Calculated properties

compound	system	functional	remark	result
aqueous equilibrium [Cu(H2O)4]⁺ + C6H6NO6³⁻ ⇌ [Cu(C6H6NO6)(H2O)]²⁻ + 3 H2O	ligand, in any protonation state: nitrilotriacetate	PBE0-D3(BJ)/SMD//B3LYP-D4 with no outer waters	the same calculation in ωB97M-V/SMD missed its lab check; the method's mean absolute error on like measurements is 8.8 log units	log10 of the binding constant at 25 °C 17.8
gaseous Br2	name: bromine	ωB97M-V//ωB97X-D3(BJ)	-	Br 4p share of the extra electron's orbital in the relaxed anion 98 %; root-mean-square radius of the extra electron's orbital in the relaxed anion 1.9 Å
the reaction AlHI2* → AlI2* + H* on Cu(111)	-	harmonic transition-state theory on rev-vdW-DF2	this method missed its lab check on barriers	log10 of the forward rate constant in s⁻¹ (200 °C) 10.2; log10 of the forward rate constant in s⁻¹ (300 °C) 10.7; log10 of the forward rate constant in s⁻¹ (400 °C) 11.0; log10 of the backward rate constant in s⁻¹ (300 °C, per site at unit coverages) 12.0; log10 of the reaction probability per collision from the gas (300 °C) 0.0
AlH3Br_ads → AlH2Br_ads + H_ads on aluminum-terminated Al3Ti(110)	-	optB88-vdW//rev-vdW-DF2	the same calculation in rev-vdW-DF2 missed its lab check	activation barrier from the adsorbed reactant 0.11 eV
free-standing (101) slab of tetragonal (P42/nmc) Hf0.5Zr0.5O2 with 5 cation layers	indexing cell 3.6 × 3.6 × 5.2 Å, alternate-plane Hf/Zr order, adsorbate per face: 4 O as peroxide per 45 Å²	r2SCAN+rVV10	not checked against measurements; it may have no barrier to the lower form; only metastable	polar displacement of the cations relative to the anions in the film's middle (in-plane magnitude) 0.068 Å; polar displacement of the cations relative to the anions in the film's middle (out-of-plane magnitude) 0.013 Å
reduced-density amorphous InGaZnO4 (ρ = 5.53 g cm⁻³)	Ga atom (bonded to 4 O at 1.80 to 1.88 Å), defect-free, melt-quenched sample 1	HSE06 on r2SCAN geometries	such values missed their lab check; a learned potential made the glass	quadrupole coupling C_Q of ⁷¹Ga -10.9 MHz
Mg/Si co-substituted wurtzite GaN with cation-site fractions of 4.17% Mg and 4.17% Si	σ = 0, single SQS configuration, Ga44Mg2Si2N48	r2SCAN+rVV10	this method missed its lab check	optical permittivity perpendicular to c 5.28; optical permittivity along c 5.44
reaction C2* → 2 C* on Al/Sc-terminated Al3Sc(111) precovered with 13.8 Al per nm²	slab cell with a surface area of 1.16 nm²	rev-vdW-DF2	this method missed its lab check on clean surfaces' barriers	activation barrier from the adsorbed reactant 0.36 eV; reverse activation barrier from the separately adsorbed products 1.32 eV; energy of the transition state less that on the clean surface, both relative to the gas -0.53 eV